glassy WO<sub>3</sub>, reaction W-O + HCl → W-Cl + H-O of one molecule with one W-O bond, at one 1.7 Å bond picked for a low transition state, with the attacked W bonded to 4 O, and the leaving O to 1 W, in the product by r2SCAN+rVV10 (remark: a learned potential made the glass; other bonds change too; its cells are open ones, with large voids; the molecule splits at another bond first; the attacked bond doesn't fully break) => leaving-group distance d(W–O_lg) at the attacked W 1.84 Å, W–Cl distance (attacked atom to the molecule's Cl) 2.78 Å, Cl(molecule)–H(transferred) distance 4.09 Å, d(O_leaving–H_transferred) 0.98 Å